First-principles data

We ran r²SCAN on O7Rb2Sb4 [#2] and found that its volume is 19.7 Å³/atom.
When Ba2MgMoN4 [#152] is calculated with GGA-PBEsol, the volume is 18.0 Å³/atom.
When LaAgNb4O12 [P2] is calculated with r²SCAN, the net magnetic moment is 0.00 μB/atom.
We ran r²SCAN on B4Mn2Mo [#71] and found that its formation energy is -0.45 eV/atom.
When copper(III) fluoride [#167] is calculated with PBEsol, Reuss's bound at 300 K, the Reuss bulk modulus at 300 K by PBEsol is 33.1 GPa.
When LaBeC5 [Amm2] is calculated with a learned potential, at 300 K with vibrations, on a structure that the potential relaxed and DFT didn't, the volume at 300 K with vibrations by a learned potential is 11.50 Å³ per atom.
When GaInSe2 [#186] is calculated with r2SCAN+rVV10 with independent particles and HSE06's gap, the electronic permittivity by independent particles is 7.56, the spread of the onset of absorption between polarisations is 1.03 eV, the limiting solar efficiency of a film 500 nm thick is 25.7 % and the absorption coefficient at 589 nm is 1.97 per μm.
We ran GGA-PBEsol on BaCaSr2 [#123] and found that its logarithmic mean energy of the phonons that couple is 5.1 meV and its product of λ and the phonons' mean square energy is 9 meV².